Simulation summary

As2PdTi2 [P63/mmc]
functional: r2SCAN
density of states at the Fermi energy: 0.32 per eV per atom

GaLa3Si2 [Pnma]
functional: r2SCAN
density of states at the Fermi energy: 0.53 per eV per atom

FeMg2P2Ru [Ibam]
functional: r2SCAN
density of states at the Fermi energy: 0.50 per eV per atom

Al4Ca2Ga3Ge [P-4m2]
functional: r2SCAN
density of states at the Fermi energy: 0.20 per eV per atom

HfVMn4 [R3m]
functional: r2SCAN
density of states at the Fermi energy: 0.75 per eV per atom

Sc7Sn3 [Immm]
functional: r2SCAN
density of states at the Fermi energy: 0.67 per eV per atom

YRhBi2 [I4/mmm]
functional: r2SCAN+rVV10
density of states at the Fermi energy: 0.53 per eV per atom

In2SnSr8 [Immm]
functional: r2SCAN
density of states at the Fermi energy: 0.36 per eV per atom

YScZn2 [P4/mmm]
functional: r2SCAN
density of states at the Fermi energy: 0.79 per eV per atom

Au5MgTe [P4/mmm]
functional: r2SCAN
density of states at the Fermi energy: 0.38 per eV per atom

Pt3RuSi4Th2 [P-4m2]
functional: r2SCAN
density of states at the Fermi energy: 0.29 per eV per atom

SrYCu2 [P4/mmm]
functional: r2SCAN
density of states at the Fermi energy: 0.90 per eV per atom